First-principles data

Calculations on substitutional Te on the P site (next to 1 Al and 3 In) in trigonal InAl₃P₂As₂ (P3m1) (sublattice concentration 1/18) with r2SCAN yield a cell length a of 4.022 Å, a lattice parameter c of 13.23 Å, a doped-site bond distance d_avg, averaged over the 4 nearest neighbours of 2.756 Å and a lattice volume change on a per-atom basis of 0.904 %.

With r2SCAN, we obtain for substitutional Pb on the Ga site in hexagonal LaZrNi₄Ga₂ (P6̄m2) (sublattice concentration 1/8) a cell length a of 4.163 Å, a lattice parameter c of 8.767 Å, a doped-site bond distance d_avg, averaged over the 6 nearest neighbours of 2.597 Å and a lattice volume change on a per-atom basis of 1.877 %.

Calculations on Ti substituting for V in V2Fe3Si (P63/mmc) (1 in 12) with PBEsol yield a cell length a of 4.637 Å, a lattice parameter c of 7.448 Å, a doped-site bond distance d_avg, averaged over the 16 nearest neighbours of 2.749 Å and a lattice volume change on a per-atom basis of 0.568 %.

With r2SCAN, we obtain for Hf3Zr5N8 (R-3m) a cell length a of 6.452 Å and a lattice parameter c of 15.83 Å.

Calculations on substitutional Na on the Ag site in cubic silver tetracyanoborate (P4̄3m) (sublattice concentration 1/4) with HSE06 yield a cell length a of 5.815 Å, a doped-site bond distance d_avg, averaged over the 4 nearest neighbours of 2.371 Å and a lattice volume change on a per-atom basis of 1.493 %.

With r2SCAN, we obtain for MgLa2Zn4Si3 (C222) a cell length a of 5.998 Å, a cell length b of 6.012 Å and a lattice parameter c of 10.66 Å.

Calculations on Y substituting for La (4-fold site) in La3O4At (P4/mmm) (1 in 12) with r2SCAN yield a cell length a of 4.145 Å, a lattice parameter c of 9.890 Å, a doped-site bond distance d_avg, averaged over the 4 nearest neighbours of 2.191 Å and a lattice volume change on a per-atom basis of -0.990 %.

With PBEsol, we obtain for substitutional Ge on the Te site in hexagonal zinc telluride (P6₄22) (sublattice concentration 1/12) a cell length a of 4.267 Å, a lattice parameter c of 9.390 Å, a doped-site bond distance d_avg, averaged over the 4 nearest neighbours of 2.458 Å and a lattice volume change on a per-atom basis of -1.810 %.

Calculations on substitutional Se on the As site (next to 1 Al and 3 In) in monoclinic In₂Al₃As₂Sb₃ (Cm) (sublattice concentration 1/6) with r2SCAN yield a cell length a of 7.597 Å, a cell length b of 4.370 Å, a lattice parameter c of 17.92 Å, a doped-site bond distance d_avg, averaged over the 4 nearest neighbours of 2.704 Å and a lattice volume change on a per-atom basis of 1.476 %.

With PBEsol, we obtain for a slab cut parallel to the (100) plane of CdHgS₂ (film thickness ~10 Å, {110}-oriented with respect to the parent cubic axes) a cell length a of 4.141 Å, a cell length b of 11.67 Å, a nearest-neighbor distance averaged over all atoms of 2.487 Å and an out-of-plane distance between the outermost atoms of 8.632 Å.

Calculations on substitutional S on the Te site in rhombohedral LaTlSeTe (R3m) (7.69% S doping) with HSE06 yield a cell length a of 4.519 Å, a lattice parameter c of 23.76 Å, a doped-site bond distance d_avg, averaged over the 6 nearest neighbours of 3.221 Å and a lattice volume change on a per-atom basis of -0.890 %.

Calculations on SrHfO3 (R-3) with r2SCAN yield a cell length a of 5.634 Å and a lattice parameter c of 16.09 Å.

Calculations on Ti9VSi6 (P312) with r2SCAN yield a cell length a of 7.413 Å and a lattice parameter c of 5.059 Å.

Calculations on substitutional Ca on the Zn site in rock-salt zinc(II) oxide (sublattice concentration 1/27) with r2SCAN yield a cell length a of 4.287 Å, a doped-site bond distance d_avg, averaged over the 6 nearest neighbours of 2.252 Å and a lattice volume change on a per-atom basis of 1.397 %.

Calculations on substitutional Cl on the Se site (site 2 of 6) in trigonal HfZrTaSe₆ (P3m1) (sublattice concentration 1/24) with r²SCAN+D3(BJ) yield a cell length a of 3.661 Å, a lattice parameter c of 18.61 Å, a doped-site bond distance d_avg, averaged over the 3 nearest neighbours of 2.645 Å and a lattice volume change on a per-atom basis of -0.674 %.

With r2SCAN, we obtain for substitutional Mg on the Al site in A15 triniobium aluminide (Pm3̄n) (sublattice concentration 1/16) a cell length a of 5.190 Å, a doped-site bond distance d_avg, averaged over the 12 nearest neighbours of 2.975 Å and a lattice volume change on a per-atom basis of 0.365 %.